Calculations on CdSn2ZnO4 (P4mm) (at 3 GPa) with LDA (remark: doubtful) yield a m_e* of 0.98 m0. With PBEsol+D3(BJ), we obtain for CsCl-type caesium iodide (Pm3̄m) a m_e* of 0.46 m0. Experiment gives CsI (Pm-3m) an electron mass of 0.42 m_e (CsCl type, band mass, not polaron mass). With GGA-PBEsol, we obtain for a sheet of Sn3S2Se4 (-0.8% biaxial strain in its plane) (remark: doubtful) a m_e* of 0.32 m0. With GGA-PBEsol, we obtain for MgCa₂TeO₆ (Fm3̄m) a m_e* of 0.39 m0. With PBE+D3(BJ), we obtain for ordered Ge₀.₇₅Si₀.₂₅O₂ (P2/m) (ε_biax = +2.4% in the (010) plane, all other strains zero) a m_e* of 0.26 m0. With WC, we obtain for InS (C2/m) a m_e* of 0.26 m0. Experiment gives InS (orthorhombic, Pnnm) an electron mass of 0.4 m_e. With PBE+D3(BJ), we obtain for ordered GaTe₀.₂₅Se₀.₇₅ (P3m1) ((0001) plane strained biaxially by -0.5%) a m_e* of 0.09 m0. With GGA-PBE, we obtain for a sheet of InSbSeTe2 a m_e* of 0.30 m0. Calculations on half-Heusler ThNiSn with r²SCAN yield a m_e* of 0.32 m0. Calculations on scandium sesquioxide (Sc₂O₃) (R3m) with GGA-PBEsol yield a m_e* of 0.87 m0. Calculations on B₂NP (R3m) with r²SCAN yield a m_e* of 0.40 m0. With GGA-PBEsol, we obtain for ordered Sn₀.₂₅Ge₀.₅Si₀.₂₅O₂ (C2/m) (-0.5% strain applied along the [001] axis) a m_e* of 0.26 m0. With revPBE, we obtain for BePdF₆ (R3̄) ((0001) plane strained biaxially by -3.6%) (remark: doubtful) a m_e* of 3.21 m0. With GGA-PBE, we obtain for ordered Hf₀.₅Zr₀.₅S₂ (P2/m) (remark: doubtful) a m_e* of 0.55 m0. With LDA, we obtain for Ba₂ZrSnO₆ (P4/mmm) a m_e* of 0.33 m0. Calculations on HgBe₃S₂Se₂ (Pmm2) ((010) plane strained biaxially by -2%) with r2SCAN+SOC yield a m_e* of 0.31 m0. With r²SCAN, we obtain for SrFBr (P4/nmm) (fixed SrFCl cell) a m_e* of 0.47 m0. With GGA-PBEsol, we obtain for Ga₅AlN₆ (Cm) a m_e* of 0.19 m0. With LDA, we obtain for Ca2AlTaO6 (I4/m) (at 12 GPa) a m_e* of 1.25 m0. With PBE+D3(BJ), we obtain for Cd₂As₃I (C2/c) a m_e* of 0.25 m0. Calculations on InYTe3 (Cc) with GGA-PBE yield a m_e* of 0.52 m0. With GGA-PBE, we obtain for K2TaNbO6 (P4/mmm) (remark: doubtful) a m_e* of 0.41 m0. With mBJ, we obtain for GeHfO₄ (Cmmm) a m_e* of 0.41 m0. With mBJ, we obtain for ordered AlTe₀.₂₅Se₀.₃₇₅S₀.₃₇₅ (Cm) a m_e* of 0.55 m0.